Computed values

hybrid DFT (HSE06) gives GaAlInB2N5 (Cm) (remark: doubtful: it includes the strain energy of another functional's geometry) an energy relative to the composition-weighted average of GaAl2B2N5 and GaIn2B2N5 in their Cm forms of 37.18 meV per atom.